Computed values

## indium zinc oxide (amorphous, 1 In per 2 Zn), O atom (bonded to 2 In and 2 Zn; 3.48 Å from the defect) at two interstitial H from a split H2 (charge 0; as one H on metal and a hydroxyl; the metals nearest to either H are Zn at 1.6 Å, Zn at 2.4 Å, Zn at 2.4 Å, Zn at 2.5 Å and In at 2.6 Å)
r²SCAN results
remark: such values missed their lab check; a learned potential made the glass
¹⁷O quadrupole coupling C_Q (eQV_zz/h): 2.80 MHz
η (EFG): 0.66

## hafnon (HfSiO₄), (P_Si–Ti_Hf) defect complex, charge state -3, C1 symmetry
RPBE at r2SCAN's lattice results
interatomic distance d_P–O from the defect P, averaged over 3 adjacent O atoms: 1.594 Å

## diamond cubic Si (Fd-3m), Au on Si's site next to interstitial Cr, charge -1, spin 2, about Cs symmetry, nucleus: Si with 4 Si at 2.32 to 2.44 Å and 1 Cr at 2.49 Å, 2.49 Å from the atom with the most spin, mean of 2 alike
r2SCAN on HSE06 geometries results
remark: sensitive to the k-mesh; the isotropic part lacks core polarization
²⁹Si isotropic hyperfine coupling constant: 7.83 MHz
anisotropic ²⁹Si hyperfine constant b (A∥ = a + 2b): 1.46 MHz

## hydroxylated bixbyite In2O3(111), with 3.4 bridging OH per nm², reaction O-H* + Ti(NMe2)4 → O-Ti(NMe2)3* + HNMe2 (first ligand exchange), 1.78 nm² cell
RPBE//r2SCAN+rVV10 results
remark: not checked against measurements; other bonds change too
energy of reaction between isolated reactants and isolated products: -0.25 eV
reaction energy to the adsorbed product state, referenced to the separated reactants, before desorption: 0.20 eV
energy needed to release the adsorbed product into the gas phase: -0.46 eV

## surface-bound CH₃C on the mixed Al/Ru-terminated (110) plane of RuAl, surface cell area 1.01 nm²
rev-vdW-DF2 results
φ (coverage 5.9 nm⁻²): 3.54 eV
mean net charge per adsorbate from Bader analysis, coverage 5.9 per nm²: -0.62 e
φ (coverage 6.9 nm⁻²): 3.42 eV
mean net charge per adsorbate from Bader analysis, coverage 6.9 per nm²: -0.63 e
φ (coverage 7.9 nm⁻²): 3.29 eV
mean net charge per adsorbate from Bader analysis, coverage 7.9 per nm²: -0.64 e

## indium gallium oxide (amorphous, 1 In per 2 Ga), In atom (bonded to 5 O; 3.43 Å from the defect) at interstitial H (charge +1; as a hydroxyl; nearest metals Ga at 2.3 Å, Ga at 2.7 Å, In at 2.7 Å, Ga at 2.8 Å and Ga at 2.9 Å)
HSE06 on r2SCAN geometries results
remark: such values missed their lab check, which had only other elements; a learned potential made the glass; includes a lasting rearrangement of the glass
C_Q(¹¹⁵In): 185 MHz

## a-InGaZnO₄ obtained at a quenching rate of 3 K ps⁻¹, O atom (bonded to 2 Ga and 1 Zn; 3.83 Å from the defect) at an O vacancy holding two H (charge 0; as two H on metals; the missing O was bonded to 2 In and 2 Zn; nearest metals In at 2.0 Å, Zn at 2.0 Å, Zn at 2.2 Å, In at 2.7 Å and Ga at 3.3 Å)
r²SCAN results
remark: such values missed their lab check; a learned potential made the glass
¹⁷O quadrupole coupling C_Q (eQV_zz/h): 4.62 MHz
η (EFG): 0.39

## amorphous mixed oxide of indium, gallium and zinc in the atomic proportions 1:3:2, O atom (bonded to 2 In, 1 Ga and 1 Zn; 2.67 Å from the defect) at an O vacancy holding one H (charge -1; as H on metal; the missing O was bonded to 2 In, 1 Ga and 1 Zn; nearest metals Ga at 2.1 Å, In at 2.2 Å, Zn at 2.2 Å, In at 2.4 Å and Zn at 3.2 Å)
LAK on r2SCAN geometries results
remark: such values missed their lab check; a learned potential made the glass; it may ionize in a larger cell; metals trap two of the electrons, and in HSE06 such forms are almost never as stable as charge +1
¹⁷O quadrupole coupling C_Q (eQV_zz/h): 2.51 MHz